Simulation summary

| Formula | Space group | Method | Bulk modulus B [GPa] |
|---|---|---|---|
| LiCa2AgBr6 | R3 | PET-MAD-S 1.6 (machine-learned potential) | 27 |